Simulation summary

formula  space group  case  method  result
Au2AgZn4 (0001) surface  R-3m, rhombohedral  thickness t = 20.7 Å  r²SCAN  density of states within about 0.2 eV of the Fermi level 0.265 states/eV per atom
BaLaNO  Pca21, orthorhombic  neutral nitrogen self-interstitial (N_i), supercell of 32 atoms  HSE  computed widest gap near the Fermi level 1.306 eV; computed gap between filled and empty levels 1.306 eV; net spin moment of the cell 1 μB; largest spin moment on one atom 0.196 μB